RhSi (Pnma), In migration by the vacancy mechanism, on Si's site, paired with a vacancy of Si, axes b < a < c by optB86b-vdW on r2SCAN geometries (remark: not checked against measurements) => solute-vacancy binding energy (positive if they attract) 0.35 eV
the aqueous cleavage of the Si-O bond of Si(OH)F2-OH by F⁻ with NH4⁺, 3 further explicit waters, etchant at 1 mol/L, its parts already together, associative path by LC-ωPBE-D3(BJ)/SMD//B3LYP-D4 (remark: this method missed its lab check) => Gibbs energy barrier at 25 °C (largest rise from the reactants or any minimum reached first) 53.5 kJ/mol, log10 of the Eyring rate per bond in s⁻¹ (25 °C, 1 mol/L of preassociated etchant) 3.4
otherwise bare InN(10-10), reaction OH* + H* → O* + H2(g) (elimination from an adsorbed fragment; the group's H leaves with the other site's H) at two bonded surface atoms (In-OH and N-H), lateral cell area of 1.61 nm² by RPBE//r2SCAN+rVV10 (remark: not checked against measurements; a spin crossing wasn't calculated; the surface rearranged as it relaxed) => activation barrier (largest rise from a minimum to a saddle) 4.86 eV
w-aluminum nitride, S replacing N (S_N), charge 0, spin 1/2, about Cs symmetry, nucleus: N with 4 Al at 1.88 to 1.89 Å, 1.89 Å from the atom with the most spin by HSE => isotropic ¹⁴N hyperfine coupling a 25.1 MHz, axial ¹⁴N hyperfine coupling b (A∥ = a + 2b) 1.22 MHz, quadrupole coupling eQVzz/h of ¹⁴N -0.36 MHz, field-gradient asymmetry η 0.02, net spin on the atom (in its Voronoi cell) 0.037 electrons, net s spin on the atom (in its PAW sphere) 0.008 electrons
amorphous In-Ga-Zn oxide (In:Ga:Zn = 3:1:2), O atom (neighbours Zn at 1.93 Å (which has 5 O), In at 2.12 Å (5 O), In at 2.14 Å (6 O), In at 2.36 Å (6 O)), defect-free, quenched sample 7, 1 eV broadening, energy scale calibrated to ZnO's measured peak by r2SCAN with a full core hole (remark: such values missed their lab check; a learned potential made the glass) => onset of the O K-edge absorption (where the cross-section reaches 0.25 Mb) 531.70 eV, centroid of the O K-edge absorption (over 528 to 548 eV) 538.59 eV, peak energy of the O K-edge absorption (1st of 3 peaks) 533.0 eV, peak energy of the O K-edge absorption (2nd of 3 peaks) 535.0 eV, peak energy of the O K-edge absorption (3rd of 3 peaks) 539.4 eV
dissociation of adsorbed Al(CH3)2Cl into adsorbed Al(CH3)Cl and CH3 on the Al-terminated (001) surface of θ-CuAl2 carrying 2.2 1-dimethylamino-2-propoxide (dmap) ligands per nm², 1.83 nm² cell, dmap: 1-dimethylamino-2-propoxide by harmonic transition-state theory on r2SCAN+rVV10//rev-vdW-DF2 (remark: the same calculation in rev-vdW-DF2 missed its lab check on clean surfaces' barriers; the surface itself rearranges; the layer rearranges into a higher form than its reference, and a lower one may exist; getting through the layer probably has a higher barrier; may be too fast, as any rise to the separated fragments isn't counted) => log10 of the forward rate constant in s⁻¹ (200 °C) 2.2, log10 of the forward rate constant in s⁻¹ (300 °C) 4.1, log10 of the forward rate constant in s⁻¹ (400 °C) 5.4, log10 of the reaction probability per collision from the gas (300 °C, if the layer doesn't block it) -1.5
the reaction SiH4* + Br* → SiH3* + HBr* on Si-terminated hexagonal MoSi2(10-11) by harmonic transition-state theory on rev-vdW-DF2 (remark: this method missed its lab check on barriers; the surface itself rearranges) => log10 of the forward rate constant in s⁻¹ (200 °C, per site at unit coverages) -5.7, log10 of the forward rate constant in s⁻¹ (300 °C, per site at unit coverages) -2.6, log10 of the forward rate constant in s⁻¹ (400 °C, per site at unit coverages) -0.5
low-cristobalite SiO2(101) carrying 4.9 single (Q³) SiOH groups per 100 Å², reaction Mg-O-H* + GaMe3 → Mg-O-GaMe2* + CH4 (next cycle's ligand exchange; following O-H* + MgCp2 → O-Mg(C5H5)* + CpH and then O-Mg(C5H5)* + H2O → O-Mg(OH)* + CpH; the grafted Mg is bonded to two O and one OH of the surface), lateral cell size 1.63 nm² by r2SCAN+rVV10 (remark: the starting surface has a lower form; charges from the smooth valence density) => Bader charge of the reacting O atom at the transition state -1.39 e, Bader charge of the reacting H atom at the transition state 0.45 e, Bader charge of the reacting Ga atom at the transition state 1.40 e, Bader charge of the reacting C atom at the transition state -0.38 e
a-SiO2 between two Ru(0001) contacts (1.1 extra O/nm²), O atom (bonded to 1 Si at 1.58 Å and 1 La at 2.25 Å with an angle of 110°; bonded to the added La; 3.5 Å into the amorphous SiO2 from the electrode's outer plane) at La on Si's site (2.8 Å into the amorphous SiO2 from the electrode's outer plane) in a stack by LAK ΔSCF on r2SCAN geometries (remark: atoms' shifts narrowly missed their lab check; one small model of the interface; the shift's zero is unsure by a few tenths of an eV) => core-level O 1s binding-energy shift (relative to the mean line 3 to 5.5 Å from the metal in the amorphous SiO2 without the defect) -2.15 eV
titanium carbide (Fm-3m, #225), Bi replacing Ti (Bi_Ti), element-rich limits at μ_i = μ_i(pure element) or where a vacancy formation energy reaches zero, other compounds neglected by optB86b-vdW on r2SCAN geometries (remark: not checked against measurements) => solution energy (Ti-rich, Bi from bulk Bi) 8.52 eV, solution energy (C-rich, Bi from bulk Bi) 7.66 eV
antipolar orthorhombic (Pbca) ZrO2 with C on 1.56% of the anion sites and compensating vacancies on 1.56% of the O sites, stress-free, Zr32CO62 cell by HSE06 on r2SCAN+rVV10 geometries (remark: not checked against measurements) => highest filled level relative to the polar Pca21 phase's (aligned at the anions) 0.10 eV, lowest empty level relative to the polar Pca21 phase's (aligned at the anions) -0.24 eV
the aqueous oxidation of the Ge-Si bond of GeH(SiH3)(OH)-SiH3 (a cluster model of SiGe) by H2SO5, 3 further explicit waters, etchant at 1 mol/L, its parts already together, one-step oxidation by ωB97M-V/C-PCM//B3LYP-D4 (remark: this method missed its lab check; ωB97M-V's barriers for Ge and SiGe are far above those from measured etch rates) => Gibbs energy barrier at 25 °C (largest rise from the reactants or any minimum reached first) 86.3 kJ/mol, log10 of the Eyring rate per bond in s⁻¹ (25 °C, 1 mol/L of preassociated etchant) -2.3